Computed values

[ωB97X-D3(BJ)] the gas-phase silylation CuCl + Si2H6 → Cu(SiH3) + SiH3Cl: length of the reacting Cu–Cl bond in the first reactant = 2.08 angstrom, Mayer bond order of the reacting Cu-Cl bond in the first reactant = 0.94, net charge on the Cu atom in reactant 1 by Hirshfeld partitioning = 0.42 e, Si-Si bond length (reacting bond, second reactant) = 2.33 angstrom, Mayer bond order (MBO) of the second reactant's reacting Si–Si bond = 0.95, q(Si) (Hirshfeld, reacting atom of reactant 2) = 0.2 e
[ωB97X-D3(BJ)] reactant complex of the gas-phase protolysis CuCl + HN(CH3)2 → Cu(N(CH3)2) + HCl, singlet state: copper–chlorine distance for the bond that the reaction cleaves = 2.09 angstrom, MBO of the Cu–Cl bond that breaks in the reaction = 0.98, hydrogen–nitrogen distance for the bond that the reaction cleaves = 1.02 angstrom, MBO of the H–N bond that breaks in the reaction = 0.96, Cu-N bond distance (bond that forms during the reaction) = 1.96 angstrom, Mayer bond order for the copper–nitrogen bond established in the course of the reaction = 0.50
[ωB97X-D3(BJ)] insertion channel of the gas-phase SiCl₂ + CuCl reaction leading to Cu(SiCl₃): r(Cu···Cl) in the product (cleaved bond) = 3.58 angstrom, Mayer bond order of the broken Cu-Cl bond in the product = 0.04, r(Cu–Si) for the bond formed in the product = 2.23 angstrom, Mayer bond order of the new Cu-Si bond in the product = 1.04, r(Si–Cl) for the bond formed in the product = 2.06 angstrom, Mayer bond order of the new Si-Cl bond in the product = 1.15
[ωB97X-D3(BJ)] homogeneous gas-phase protolytic reaction between CuCl and N₂H₄ producing Cu(NH₂NH) and HCl: length of the reacting Cu–Cl bond in the first reactant = 2.08 angstrom, Mayer bond order of the reacting Cu-Cl bond in the first reactant = 0.94, net charge on the Cu atom in reactant 1 by Hirshfeld partitioning = 0.42 e, internuclear distance of the reacting H–N bond in the second reactant = 1.02 angstrom, Mayer bond order of the reacting H-N bond in the second reactant = 0.99
[ωB97X-D3(BJ)] gaseous CuCl, name: copper monochloride: Cu–Cl distance = 2.084 angstrom
[ωB97X-D3(BJ)] gaseous CuCl(NH2), name: amidochlorocopper: Cu–Cl distance = 2.084 angstrom, Cu–N distance = 1.781 angstrom, angle Cl-Cu-N = 180 degrees
[ωB97X-D3(BJ)] initial complex of CuCl with SiH(CH₃)₃ on the gas-phase ligand-exchange pathway to CuH + SiCl(CH₃)₃, singlet state: copper–chlorine distance for the bond that the reaction cleaves = 2.10 angstrom, MBO of the Cu–Cl bond that breaks in the reaction = 0.95, silicon–hydrogen distance for the bond that the reaction cleaves = 1.59 angstrom, MBO of the Si–H bond that breaks in the reaction = 0.54, Cu-H bond distance (bond that forms during the reaction) = 1.58 angstrom, Mayer bond order for the copper–hydrogen bond established in the course of the reaction = 0.41
[ωB97X-D3(BJ)] reactant complex of the gas-phase protolysis CuCl + (CH3)2NNH2 → Cu(CH3N(CH3)NH) + HCl, singlet state: copper–chlorine distance for the bond that the reaction cleaves = 2.09 angstrom, MBO of the Cu–Cl bond that breaks in the reaction = 0.97, hydrogen–nitrogen distance for the bond that the reaction cleaves = 1.02 angstrom, MBO of the H–N bond that breaks in the reaction = 0.96, Cu-N bond distance (bond that forms during the reaction) = 1.95 angstrom, Mayer bond order for the copper–nitrogen bond established in the course of the reaction = 0.55
[ωB97X-D3(BJ)] gaseous CuCl(py)⁻, doublet, anion of: chloro(pyridine)copper: Cu–Cl distance = 2.135 angstrom, Cu–N distance = 1.889 angstrom, angle Cl-Cu-N = 180 degrees
[PBE0-D3(BJ)] gaseous CuCl(PH3): central-atom-to-ligand Cu-Cl distance = 2.072 angstrom, central-atom-to-ligand Cu-P distance = 2.129 angstrom, IAO charge on the central Cu = 0.52 e, QTAIM charge on the central Cu = 0.43 e
[ωB97X-D3(BJ)] gas-phase silyl group transfer between CuCl and SiHCl₃ producing Cu(SiCl₃) and HCl: length of the reacting Cu–Cl bond in the first reactant = 2.08 angstrom, Mayer bond order of the reacting Cu-Cl bond in the first reactant = 0.94, net charge on the Cu atom in reactant 1 by Hirshfeld partitioning = 0.42 e, internuclear distance of the reacting H–Si bond in the second reactant = 1.47 angstrom, Mayer bond order of the reacting H-Si bond in the second reactant = 0.94
[ωB97X-D3(BJ)] gaseous CuCl(PMe3), name: chloro(trimethylphosphine)copper: Cu–Cl distance = 2.107 angstrom, Cu–P distance = 2.173 angstrom, angle Cl-Cu-P = 180 degrees
[ωB97X-D3(BJ)] CuCl + SiH₂Cl₂ → CuH + SiHCl₃ ligand-exchange transition state in the gas phase, singlet pathway: d(Cu–Cl) of the breaking bond = 2.12 angstrom, order of the breaking copper-chlorine bond from Mayer analysis = 0.74, d(Si–H) of the breaking bond = 2.59 angstrom, order of the breaking silicon-hydrogen bond from Mayer analysis = 0.11, forming Cu–H bond length = 1.48 angstrom, Mayer bond order of the incipient Cu···H bond = 0.82
[ωB97X-D3(BJ)] gas-phase protolysis CuCl + (CH3)3CNH2 → Cu((CH3)3CNH) + HCl: length of the reacting Cu–Cl bond in the first reactant = 2.08 angstrom, Mayer bond order of the reacting Cu-Cl bond in the first reactant = 0.94, net charge on the Cu atom in reactant 1 by Hirshfeld partitioning = 0.42 e, internuclear distance of the reacting H–N bond in the second reactant = 1.02 angstrom, Mayer bond order of the reacting H-N bond in the second reactant = 0.99
[ωB97X-D3(BJ)] CuCl + AlH(CH₃)₂ → CuH + Al(CH₃)₂Cl ligand-exchange transition state in the gas phase, step 1 of 2 on the singlet surface: copper–chlorine distance for the bond that the reaction cleaves = 2.30 angstrom, MBO of the Cu–Cl bond that breaks in the reaction = 0.52, aluminum–hydrogen distance for the bond that the reaction cleaves = 1.63 angstrom, MBO of the Al–H bond that breaks in the reaction = 0.88, Cu-H bond distance (bond that forms during the reaction) = 2.40 angstrom, Mayer bond order for the copper–hydrogen bond established in the course of the reaction = 0.06
[ωB97X-D3(BJ)] gas-phase abstraction CuCl + H → Cu + HCl: length of the reacting Cu–Cl bond in the first reactant = 2.08 angstrom, Mayer bond order of the reacting Cu-Cl bond in the first reactant = 0.94, net charge on the Cu atom in reactant 1 by Hirshfeld partitioning = 0.42 e
[ωB97X-D3(BJ)] reactant-complex minimum on the gas-phase potential energy surface for the silylation CuCl + SiH₂Cl₂ → Cu(SiHCl₂) + HCl, singlet state: copper–chlorine distance for the bond that the reaction cleaves = 2.08 angstrom, MBO of the Cu–Cl bond that breaks in the reaction = 0.96, hydrogen–silicon distance for the bond that the reaction cleaves = 1.47 angstrom, MBO of the H–Si bond that breaks in the reaction = 0.95, Cu-Si bond distance (bond that forms during the reaction) = 2.87 angstrom, Mayer bond order for the copper–silicon bond established in the course of the reaction = 0.11